Computed values

According to DFT (r2SCAN), CrFeRuGa [Imm2] has an electrons per atom (filled shells, Ga 4s) of 1.2, a band centre from the Fermi level (filled shells, Ga 4s) of -7.49 eV, an electrons per atom (filled shells, Ga 4p) of 2.5 and a band centre from the Fermi level (filled shells, Ga 4p) of -3.73 eV.
According to r2SCAN+rVV10, BiLaTe [Pnma, #62] has an energy of formation of -1.39 eV per atom.
At the DFT (r2SCAN) level, Cs₂NaN₃H₆ [P4₂/m, #84] shows an electron density of states mass of 0.48 m_e, an effective density of conduction states at 300 K of 8.3e+18 per cm³, a distance to the next conduction band of 0.78 eV, a hole mass of 5.0 m_e, a hole density of states mass of 8.2 m_e and an effective density of valence states at 300 K of 5.8e+20 per cm³.
According to DFT (r2SCAN), Pd₃FeLa₂As₄ [P-4m2, #115] has a nearest neighbours (Pd–As) of 2.51 Å, a nearest neighbours (Fe–As) of 2.55 Å and a nearest neighbours (La–As) of 3.29 Å.
At the DFT (r2SCAN) level, Ga₃Au₉La [C2/m, #12] shows an interband ε2 (3 eV) of 9.5 and an interband ε2 (5 eV) of 5.7.
According to DFT (r2SCAN), SrAg₂Rb₃F₉ [C2/m, #12] has an electron mass (at 13° from the normal to the bc plane) of 2.1 m_e, an electron mass (along b) of 6.9 m_e and an electron mass (at 13° from c) of 14 m_e.
According to r2SCAN+rVV10, RbUOCl4 [C2/m] has an energy of formation of -2.47 eV per atom.
According to DFT (r2SCAN), Sn₁₅Sr₂Ba₂ [R-3m, #166] has a plasma frequency of 3.06 eV, a rms Fermi velocity of 4.35 ×10⁵ m/s, a resistivity times mean free path of 26.0 ×10⁻¹⁶ Ω m², a lowest plasma frequency of 2.92 eV, a highest plasma frequency of 3.33 eV and a resistivity times mean free path along best axis of 24.0 ×10⁻¹⁶ Ω m².
According to DFT (r2SCAN), Sn₇Rh₂La₃ [Cmmm, #65] has a field gradient Vzz (Rh) of -1.99 ×10²¹ V/m² and a field gradient's asymmetry (Rh) of 0.09.
At the DFT (r2SCAN) level, Zr₂Ba₅N₆ [C2/c, #15] shows a mean electron mass of 0.64 electron masses.
According to hybrid DFT (HSE06), C7H6S4 [P21/c] has a computed least direct gap of 2.65 eV and a computed band gap with spin-orbit coupling of 2.59 eV.
According to DFT (r2SCAN), La4Ce3TbN8 [R-3m] has a volume of 17.1 Å³ per atom.
At the r2SCAN+U level, PdNiNa₂F₈ [Cmmm, #65] shows a quadrupole coupling size (Ni) of 57.9 MHz and a highest NQR line (Ni) of 29.0 MHz.
According to r2SCAN+rVV10, MgGdKTe₃ [Cmcm, #63] has a net moment of 0.00 μB per atom.
At the r2SCAN+rVV10 shifted to the HSE06 gap level, Mg₂Tl₃Br₇ [Cmmm, #65] shows a refractive index at 589 nm (along a) of 2.11, a refractive index at 589 nm (along b) of 2.10 and a refractive index at 589 nm (along c) of 2.13.
According to DFT (r2SCAN), GaHgRbF₆ [P312, #149] has a mean Bader charge (Rb) of 0.94 e, a mean Bader charge (Hg) of 1.34 e, a mean Bader charge (Ga) of 2.19 e and a mean Bader charge (F) of -0.74 e.
According to DFT (r2SCAN), In₂RhCa₃ [C2/c, #15] has a resistivity times mean free path along worst axis of 43.0 ×10⁻¹⁶ Ω m².
According to DFT (r2SCAN), InGa3Bi [C2/m] has a states at Fermi level with spin-orbit coupling of 0.38 per eV per atom.
According to DFT (r2SCAN), RuNi₃B₂ [C2/m, #12] has a mean interband ε2 from 800 to 2500 nm of 55.
According to DFT (r2SCAN), Ga₃Zn₂Ni₇ [Fmmm, #69] has a colour CIELAB (L*) of 80, a colour CIELAB (a*) of 0.00, a colour CIELAB (b*) of 15 and a colour CIELAB (C*) of 15.
At the DFT (r2SCAN) level, RuSbO₄ [P2/c, #13] shows a net moment of 0.00 μB per atom.
According to DFT (r2SCAN), L12 AgAu3 [Pm-3m] has a wavelength (dip in reflectance) of 460 nm and a reflectance (dip in reflectance) of 38 %.
According to hybrid DFT (HSE06), HfPbGeO₅ [C2/c, #15] has a computed least direct gap of 4.52 eV, a computed band gap with spin-orbit coupling of 4.04 eV and a computed least direct gap with spin-orbit coupling of 4.23 eV.
At the DFT (r2SCAN) level, double perovskite IrLa₂LiO₆ shows an elastic constant (C46) of 2.0 GPa.